First-principles data

Compound & Symmetry & Functional & Remark & Energy of mixing ΔE_mix (reference states: YSc3N4 and YAl3N4, both in space group Pmmm) [meV atom⁻¹] \\
\hline
YScAl2N4 & Pmmm & r²SCAN+rVV10 & doubtful: the cell and its end members may not have kept one structure & 164.6 \\